crystal, system, method, remark, result
solid Zr(C5H4Me)2Cl2, "molecular crystal, space group Pnma, 4 formula units per primitive cell, hypothetical packing copied from the Hf analogue", r²SCAN-D4//rev-vdW-DF2, the same calculation in rev-vdW-DF2 missed its lab check on differences between like compounds, static sublimation energy (no vibrations) 107.4 kJ/mol; sublimation enthalpy at 298 K 102.3 kJ/mol; D4 dispersion part of the static sublimation energy 58.4 kJ/mol
the sublimation 1/2 Zn2(C7H16NO)2(Et)2(s) → ZnC9H21NO(g) (C7H16NO has SMILES CN(C)CCC(C)(C)[O-]), "molecular crystal, space group P21/c, 2 formula units per primitive cell", rev-vdW-DF2, this method missed its lab check on differences between like compounds; this functional's sublimation energies depend on the pseudopotentials, static sublimation energy (no vibrations) 144.3 kJ/mol; sublimation enthalpy at 298 K 140.3 kJ/mol
solid Mo(C5Me5)(NtBu)Cl2, "molecular crystal, space group P212121, 4 formula units per primitive cell", PBE0-D4//rev-vdW-DF2, the same calculation in rev-vdW-DF2 missed its lab check on differences between like compounds, static sublimation energy (no vibrations) 102.1 kJ/mol; sublimation enthalpy at 298 K (estimated as the static energy minus 2RT) 97.2 kJ/mol; D4 dispersion part of the static sublimation energy 98.3 kJ/mol
solid Rh(C8H8)(C5H5) (C8H8 has SMILES C1=CC=CC=CC=C1), "molecular crystal, space group P21/c, 4 formula units per primitive cell, hypothetical packing copied from the Co analogue", rev-vdW-DF2, this method missed its lab check on differences between like compounds; this functional's sublimation energies depend on the pseudopotentials, static sublimation energy (no vibrations) 98.4 kJ/mol; sublimation enthalpy at 298 K (estimated as the static energy minus 2RT) 93.4 kJ/mol; energy to separate the crystal into unrelaxed molecules 99.2 kJ/mol; energy change of a free molecule on relaxing from its shape in the crystal -0.8 kJ/mol
solid In(iPr-guan)2(NMe2), "molecular crystal, space group P21/c, 4 formula units per primitive cell, hypothetical packing copied from the Ga analogue", r²SCAN-D4//rev-vdW-DF2, the same calculation in rev-vdW-DF2 missed its lab check on differences between like compounds, static sublimation energy (no vibrations) 117.6 kJ/mol; sublimation enthalpy at 298 K (estimated as the static energy minus 2RT) 112.7 kJ/mol; D4 dispersion part of the static sublimation energy 84.8 kJ/mol
solid C8H5F15Si (SMILES CC[Si](C(F)(F)C(F)(F)F)(C(F)(F)C(F)(F)F)C(F)(F)C(F)(F)F), "molecular crystal, space group P212121, 4 formula units per primitive cell", PBE0-D4//rev-vdW-DF2, the same calculation in rev-vdW-DF2 missed its lab check on differences between like compounds, static sublimation energy (no vibrations) 60.6 kJ/mol; sublimation enthalpy at 298 K (estimated as the static energy minus 2RT) 55.6 kJ/mol; D4 dispersion part of the static sublimation energy 70.3 kJ/mol
solid Ru(C18H30)(cod) (C18H30 has SMILES CCc1c(CC)c(CC)c(CC)c(CC)c1CC), "molecular crystal, space group P-1, 2 formula units per primitive cell", r²SCAN-D4//rev-vdW-DF2, the same calculation in rev-vdW-DF2 missed its lab check on differences between like compounds, static sublimation energy (no vibrations) 128.9 kJ/mol; sublimation enthalpy at 298 K (estimated as the static energy minus 2RT) 123.9 kJ/mol; D4 dispersion part of the static sublimation energy 93.5 kJ/mol
solid Ga(C5H10NOS)3 (C5H10NOS has SMILES CCN(CC)C(=O)[S-]), "molecular crystal, space group P-1, 2 formula units per primitive cell, hypothetical packing copied from the In analogue", r²SCAN+rVV10//rev-vdW-DF2, the same calculation in rev-vdW-DF2 missed its lab check on differences between like compounds, static sublimation energy (no vibrations) 178.2 kJ/mol; sublimation enthalpy at 298 K (estimated as the static energy minus 2RT) 173.3 kJ/mol
solid Al2(C8H20N3)H5 (C8H20N3 has SMILES CN(C)CC[N-]CCN(C)C), "molecular crystal, space group P212121, 4 formula units per primitive cell", r²SCAN+rVV10//rev-vdW-DF2, the same calculation in rev-vdW-DF2 missed its lab check on differences between like compounds, static sublimation energy (no vibrations) 117.3 kJ/mol; sublimation enthalpy at 298 K (estimated as the static energy minus 2RT) 112.3 kJ/mol
solid Ga(hmds)2(C7H13N)H (C7H13N has SMILES C1CN2CCC1CC2), "molecular crystal, space group P-1, 2 formula units per primitive cell", PBE0-D4//rev-vdW-DF2, the same calculation in rev-vdW-DF2 missed its lab check on differences between like compounds, static sublimation energy (no vibrations) 127.9 kJ/mol; sublimation enthalpy at 298 K (estimated as the static energy minus 2RT) 123.0 kJ/mol; D4 dispersion part of the static sublimation energy 140.6 kJ/mol
"solid Ru(C9H12)(C6H10)(CO) (C9H12 has SMILES C1=CC2CC=CC(C1)C2, C6H10 has SMILES C=C(C)C(=C)C)", "molecular crystal, space group P-1, 2 formula units per primitive cell", r²SCAN-D4//rev-vdW-DF2, the same calculation in rev-vdW-DF2 missed its lab check on differences between like compounds, static sublimation energy (no vibrations) 99.7 kJ/mol; sublimation enthalpy at 298 K (estimated as the static energy minus 2RT) 94.7 kJ/mol; D4 dispersion part of the static sublimation energy 68.3 kJ/mol
solid Al(CH2SiMe3)3 (CH2SiMe3 has SMILES C[Si](C)(C)[CH2-]), "molecular crystal, space group P-1, 2 formula units per primitive cell, hypothetical packing copied from the In analogue", rev-vdW-DF2, this method missed its lab check on differences between like compounds; this functional's sublimation energies depend on the pseudopotentials, static sublimation energy (no vibrations) 127.1 kJ/mol; sublimation enthalpy at 298 K (estimated as the static energy minus 2RT) 122.1 kJ/mol; energy to separate the crystal into unrelaxed molecules 194.7 kJ/mol; energy change of a free molecule on relaxing from its shape in the crystal -67.6 kJ/mol
solid Ga(py)Cl2H, "molecular crystal, space group P-1, 4 formula units per primitive cell", r²SCAN-D4//rev-vdW-DF2, the same calculation in rev-vdW-DF2 missed its lab check on differences between like compounds, static sublimation energy (no vibrations) 108.0 kJ/mol; sublimation enthalpy at 298 K (estimated as the static energy minus 2RT) 103.1 kJ/mol; D4 dispersion part of the static sublimation energy 47.1 kJ/mol
sublimation of 2 mol of solid InBr3 to 1 mol of gaseous In2Br6, "layered structure, space group C2/m, 2 formula units per primitive cell", rev-vdW-DF2, "this method missed its lab check on differences between like compounds; the volume may be wrong, to judge by measurements; this functional's sublimation energies depend on the pseudopotentials", static sublimation energy (no vibrations) 174.1 kJ/mol; sublimation enthalpy at 298 K 169.3 kJ/mol
solid Co(C12H13)2 (C12H13 has SMILES Cc1cc2c(C)ccc(C)[c-]2c1), "molecular crystal, space group P-1, 1 formula unit per primitive cell", r²SCAN-D4//rev-vdW-DF2, the same calculation in rev-vdW-DF2 missed its lab check on differences between like compounds, static sublimation energy (no vibrations) 113.7 kJ/mol; sublimation enthalpy at 298 K (estimated as the static energy minus 2RT) 108.8 kJ/mol; D4 dispersion part of the static sublimation energy 79.4 kJ/mol
solid Al(C7H11N2)(Me)2 (C7H11N2 has SMILES CN(C)Cc1ccc[n-]1), "molecular crystal, space group P21/c, 4 formula units per primitive cell", r²SCAN+rVV10//rev-vdW-DF2, the same calculation in rev-vdW-DF2 missed its lab check on differences between like compounds, static sublimation energy (no vibrations) 100.6 kJ/mol; sublimation enthalpy at 298 K (estimated as the static energy minus 2RT) 95.6 kJ/mol